gas-phase ligand exchange Ru(CH<sub>2</sub>CHCH<sub>2</sub>)<sub>2</sub>(1,5-cyclooctadiene) + Si<sub>2</sub>H<sub>6</sub> → RuH(CH<sub>2</sub>CHCH<sub>2</sub>)(1,5-cyclooctadiene) + CH<sub>2</sub>CHCH<sub>2</sub>SiH<sub>2</sub>SiH<sub>3</sub>, cod: 1,5-cyclooctadiene; ωB97X-D3(BJ); R_Ru–C (reacting bond in reactant 1) 2.17 Å; Mayer bond order in reactant 1 of the Ru–C bond involved in the reaction 1.85; Hirshfeld charge q_Ru in reactant 1 0.40 e; d(Si–H) of the reacting bond in the second reactant 1.49 Å; Si–H Mayer bond order in the second reactant (reacting bond) 0.95; second reactant's Hirshfeld charge on the reaction-site silicon atom 0.2 e
intermediate of the gas-phase reaction Ru(C2H5)Cp(CO)2 + C6H5OH → Ru(OC6H5)Cp(CO)2 + C2H6, singlet, whose only reacting bonds are the old Ru-C and the new H-C, off the path; second reactant: a molecular model of a phenolic hydroxyl; surface modeled: an oxidised carbon mask, or a resist; ωB97X-D3(BJ); scissile Ru–C bond distance 2.57 Å; Mayer bond order of the reaction's scissile Ru–C bond 0.35; scissile H–O bond distance 2.27 Å; Mayer bond order of the reaction's scissile H–O bond 0.09; d(Ru–O) for the bond formed by the reaction 3.68 Å; MBO(Ru–O) for the bond formed during the reaction 0.00